Computed values

rev-vdW-DF2//r2SCAN+rVV10 predicts that H2S adsorbed on bare α-quartz SiO2(0001), closed by siloxane bridges (coverage 0.70 per nm², intact) (remark: not checked against measurements) has an adsorption energy (negative if bound) of -0.17 eV. ωB97M-V//r2SCAN+rVV10 gives acetone adsorbed on bare anatase TiO2(101) (coverage 0.86 per nm², intact) an adsorption energy (negative if bound) of -1.19 eV. RPBE//rev-vdW-DF2 predicts that SiHCl3 adsorbed on the Si-terminated (112) surface of tetragonal WSi2 (remark: the same calculation in rev-vdW-DF2 missed its lab check) has an adsorption energy E_ads (negative = bound) of 0.22 eV and a ΔE_f (vs. HCl(g), SiH4(g), H2(g)) of -1.92 eV. optB88-vdW//rev-vdW-DF2 predicts that SiI2 adsorbed on the Si-terminated (112) surface of tetragonal MoSi2 (remark: the same calculation in rev-vdW-DF2 missed its lab check; a pose with a barely broken bond is lower; some starts fell apart, so it may be short-lived) has an adsorption energy E_ads (negative = bound) of -2.37 eV and a ΔE_f (vs. HI(g), SiH4(g), H2(g)) of -2.49 eV. r2SCAN+rVV10 gives CF3COOH adsorbed on bare Ir(111) (coverage 0.98 per nm², intact) (remark: this method missed its lab check) an adsorption energy (negative if bound) of -0.94 eV. ωB97M-V//r2SCAN+rVV10 predicts that SnCl4 adsorbed on the hydroxylated monoclinic ZrO2 (-111) surface (4.5 bridging OH/nm²) (coverage 0.75 × 10¹⁴ cm⁻², molecular state) (remark: not checked against measurements; a bond of the surface opens) has an adsorption energy (negative if bound) of -2.78 eV. RPBE//rev-vdW-DF2 predicts that the CH2CCH2 adsorbate on an ε-TaN(10-11) slab with N termination (remark: the same calculation in rev-vdW-DF2 missed its lab check) has an adsorption energy E_ads (negative = bound) of -2.33 eV and a formation energy relative to CH4(g) and H2(g) of 2.52 eV. HSE06-D3//r2SCAN+rVV10 predicts that pyrrole adsorbed on Si0.5Ge0.5(100)-(2×1), with one H on each dimer atom (coverage 0.82 per nm², intact) (remark: not checked against measurements; one random arrangement of the alloy) has an adsorption energy (negative if bound) of -0.40 eV. ωB97M-V//r2SCAN+rVV10 gives AlMe2Cl adsorbed on bare wurtzite ZnO(10-10) (coverage 0.75 × 10¹⁴ cm⁻², molecular state) (remark: not checked against measurements; counts from the monomer, though the vapour can be largely dimers; at best metastable, as a reacted form is lower in r2SCAN+rVV10) an adsorption energy (negative if bound) of -2.92 eV. RPA@PBEsol//r2SCAN+rVV10 predicts that adsorbed HfCl4 on clean AlN(10-10) (coverage 1.08 × 10¹⁴ cm⁻², molecular state) (remark: not checked against measurements) has an adsorption energy (negative if bound) of -4.77 eV. r2SCAN+rVV10//rev-vdW-DF2 predicts that I(ads) as an atomic adsorbate on Si-terminated NiSi2(111) (remark: the same calculation in rev-vdW-DF2 missed its lab check) has an adsorption energy E_ads (negative = bound) of -2.59 eV and a formation energy relative to HI(g) and H2(g) of -1.50 eV. RPBE//rev-vdW-DF2 predicts that Rh(acac)(CO)2 adsorbed on Rh(111) precovered with 6.4 CH3 per nm² (1.57 nm² cell, acac: acetylacetonate) (remark: the same calculation in rev-vdW-DF2 missed its lab check on clean surfaces) has an adsorption energy E_ads (negative = bound) of -0.24 eV and a ΔΔE_ads vs. clean surface (positive = weaker binding) of 0.44 eV.